First-principles data

Calculations on TaB2(10-11) (P6/mmm) on top of Ni(110) (Fm-3m) with r²SCAN+rVV10 yield a work of separation of 3.64 J/m², a shortest distance across of 1.90 Å and a contact potential of 0.149 eV.

With r²SCAN, we obtain for the (10-1) surface of EuOsSi2 in P21/m a surface energy of 1.65 J/m2.